- reaction of H₃PO₄ with Ga(OH)₂(H₂O)–AsH₂ (model compound for GaAs) that cleaves the Ga–As linkage in aqueous solution, 3 further explicit waters, etchant at 1 mol/L, a path on which the metal first binds the new group: PBE0-D3(BJ)/SMD//B3LYP-D4 (remark: this method missed its lab check; the metal has fewer neighbors than in many solids, so may react far more easily than its film; the metal may hold too few waters; ωB97M-V's barriers on metals are below measured ones) Gibbs free energy barrier at 25 °C (largest rise from the reactants or any preceding minimum) 61.7 kJ/mol, per-bond log10 TST rate (rate in s⁻¹) for 1 M etchant at T = 25 °C 2.0
- regular network O atom close to the interface of amorphous HfO₂ on amorphous In₂O₃, 3.7 Å into the amorphous In2O3 from interface 1, total charge +1, reaction: O-H → H on another O, sought towards the channel's middle: HSE06 + transition-state theory with a kT/h prefactor (remark: one path at one site in one model; not checked against measurements) common logarithm of the zero-point-corrected back-reaction rate in s⁻¹ at 125 °C 7.4, common logarithm of the zero-point-corrected back-reaction rate in s⁻¹ at 400 °C 9.9
- bare (0001)-oriented ruthenium surface, C atom (bonded to 2 H, C and S) of intact adsorbed EtSH, coverage 0.99 per nm²: RPBE ΔSCF on r2SCAN+rVV10 geometries (remark: its lab check passed, but had no case like this; at best metastable, as a reacted form is lower) C 1s BE (vs. EF, one-point calibration to experiment) 284.99 eV
- scission of surface-bound Mo(CO)₆ into surface-bound Mo(CO)₅ and CO on Mo(321): harmonic transition-state theory on optB88-vdW//rev-vdW-DF2 (remark: the same calculation in rev-vdW-DF2 missed its lab check on barriers; no saddle, as the path falls straight to the products) log10 k_fwd (s⁻¹) at 200 °C 9.4, log10 k_fwd (s⁻¹) at 300 °C 10.0, log10 k_fwd (s⁻¹) at 400 °C 10.5, 300 °C reverse rate constant per site at unit coverages, log10(k/s⁻¹) 1.1, log10 of the reaction probability per incident gas molecule at 300 °C 0.0
- amorphous SiO₂ with 4.1 OH groups/nm², O atom (in a molecule with no bond to the surface; bonded to 2 H; accepting an H bond from O, donating an H bond to O) of intact adsorbed H2O, coverage 0.69 per nm²: HSE06 ΔSCF on r2SCAN+rVV10 geometries (remark: its lab check passed, but had no case like this; one small patch, and a learned potential made the glass; the surface is metastable, as it has a lower form) O 1s core ionization energy (relative to the vacuum level of the surface with no adsorbate, calibrated using one experimental peak) 539.17 eV, O 1s binding energy shift relative to the substrate peak 1.00 eV
- β-Si3N4(0001) with 6.0 NH2 and 6.0 NH per nm², band of the rock of NH2 bonded to Si (2 modes per cell) at the reacting site before the step N-H* + SiMe3Cl → N-SiMe3* + HCl, 1.5 nm² cell: r2SCAN+rVV10 (remark: not checked against measurements) per-cell infrared absorption intensity for light polarized normal to the surface 2.7 km/mol
- gas-phase ion-pair formation e⁻ + SiH(NMe2) → SiH⁺ + NMe2⁻ + e⁻: PBE0-D3(BJ)//ωB97X-D3(BJ) (remark: not checked against measurements) reaction threshold energy from thermochemistry at 0 K 11.62 eV
- single V atom on free-standing graphene with an O-doped divacancy (4 rim C atoms replaced by O): HSE06+rVV10 on r2SCAN+rVV10 geometries (remark: the same calculation in r2SCAN+rVV10 missed its lab check) binding energy at the global-minimum site with respect to the free atom, positive if bound 2.20 eV, ETS (through-sheet penetration, free atom = 0) -1.73 eV, most favourable site energy, adatom on the perfect sheet taken as zero -1.44 eV, ETS for penetration vs. adatom on the pristine sheet -0.97 eV
- reactant complex (RC) of the protolysis CuCl(g) + H₂O₂(g) → Cu(OOH)(g) + HCl(g), singlet: ωB97M-V//ωB97X-D3(BJ) (remark: not checked against measurements) relative enthalpy ΔH at 298 K (isolated reactants taken as zero) -93.3 kJ/mol
- surface reaction between Zn(C₂H₅)* and RhF₆* giving Zn(C₂H₅)F* and RhF₅* on rhodium (111): rev-vdW-DF2 (remark: this method missed its lab check; the saddle is only one stage's, and another may be higher; DFT didn't follow the whole path; the top lies below the separated reactants or products) barrier height from the separately adsorbed reactants -0.32 eV
- *CH₃CH₂CH₂N(CH₃)CH₃ → *CH₃CHCH₂N(CH₃)CH₃ + *H on the Ni/Si-terminated NiSi(111) facet: rev-vdW-DF2 breaking C-H bond distance at the TS 1.67 angstrom, magnitude of the imaginary vibrational wavenumber at the saddle point, slab kept rigid 665 1/cm, net Bader charge of the adsorbate at the transition state -0.39 e, zero-point energy correction to the forward activation energy -0.16 eV
- dissociative attachment process e + SiFClBr → Br⁻ + SiFCl in the gas phase: r2SCAN-D4//ωB97X-D3(BJ) (remark: not checked against measurements) reaction threshold energy from thermochemistry at 0 K -0.92 eV
- a-In–Ga–Zn–O with cation ratio In:Ga:Zn = 2:1:1, O atom (bonded to 2 In and 1 Ga; 3.05 Å from the defect) at an O vacancy holding one H (charge +1; as H on metal; the missing O was bonded to 1 In, 1 Ga and 1 Zn; nearest metals Ga at 1.7 Å, Zn at 2.1 Å, In at 2.1 Å, In at 3.6 Å and In at 3.8 Å): HSE06 on r2SCAN geometries (remark: such values missed their lab check; a learned potential made the glass) ¹⁷O C_Q 5.58 MHz
- clean C54-TiSi₂(001), reaction Hf(NMe2)4 → Hf(NMe2)3* + NMe2* (Hf(NMe2)4 = tetrakis(dimethylamido)hafnium) at a full inhibitor layer of butanal (bound by butanal → C4H7O* + H*; 3.8 per nm²), less one molecule per cell,, 1.57 nm² cell, gas at 10 Pa: transition-state theory on optB88-vdW//r2SCAN+rVV10 (remark: not checked against measurements; from a constrained structure, not a true saddle; the inhibitors move aside, over an unknown barrier; the slab has a lower form; with estimated vibrations) log10 k_fwd (k_fwd in s⁻¹, adsorbed reactant) at 250 °C -11.8
- gas-phase reaction HN(CH3)2 + SiH(OSiH3)3 → H2 + Si(OSiH3)3(N(CH3)2), second reactant: a molecular model of a hydride; surface modeled: silica: ωB97M-V//ωB97X-D3(BJ) (remark: not checked against measurements) ΔHr(T = 298 K) -68.4 kJ/mol, Gibbs free energy of the products relative to the reactants at 100 °C and 1 bar -52.8 kJ/mol, Gibbs free energy of the products relative to the reactants at 200 °C and 1 bar -48.5 kJ/mol, Gibbs free energy of the products relative to the reactants at 300 °C and 1 bar -44.5 kJ/mol, Gibbs free energy of the products relative to the reactants at 400 °C and 1 bar -40.7 kJ/mol
- reaction step Ta(NH₃)Br₃(ad) → Ta(HBr)(NH₂)Br₂(ad) over ε-TaN(101̄1) with nitrogen termination: harmonic transition-state theory on optB88-vdW//rev-vdW-DF2 (remark: the same calculation in rev-vdW-DF2 missed its lab check on barriers; only an estimate, as no saddle converged) log10 k_fwd (s⁻¹) at 200 °C -6.4, log10 k_fwd (s⁻¹) at 300 °C -3.2, log10 k_fwd (s⁻¹) at 400 °C -0.8, log10 of the reverse rate constant in s⁻¹ at 300 °C 8.8